formula & space group & functional & formation energy from the elements [eV/atom] \\
\hline
ordered Ga$_{0.25}$Al$_{0.75}$As & P$\bar{4}$3m & r2SCAN & -0.58 \\
CuAuAs2Te2 & Cc & r2SCAN+rVV10 & -0.02 \\
FeW$_{2}$V$_{2}$B$_{4}$ & C2/m & r2SCAN & -0.60 \\
ordered BiTa$_{1.5}$Nb$_{1.5}$S$_{6}$ & P321 & HSE06 & -1.10 \\
Hf$_{3}$SiO$_{8}$ & C2 & r2SCAN & -3.57 \\
AlLa$_{2}$I$_{3}$ & P$\bar{3}$m1 & PBEsol & -1.18 \\
CoZnS$_{2}$ & I$\bar{4}$2d & r2SCAN & -0.74 \\
TiNiLa$_{2}$O$_{6}$ & P$\bar{1}$ & r2SCAN & -3.19 \\